Simulation summary

## tetragonal As2Be (I4_122), (100) surface
DFT (r2SCAN) results
surface energy: 0.36 J/m2

## BaCu2Sn2 (C2/m), (310) surface
r2SCAN+rVV10 results
surface energy: 0.77 J/m2

## ilmenite-type MnO3Sn, (0001) surface
DFT (r2SCAN) results
surface energy: 0.72 J/m2

## Ba2CdAs2 (Cmc21), (010) surface
DFT (r2SCAN) results
surface energy: 0.64 J/m2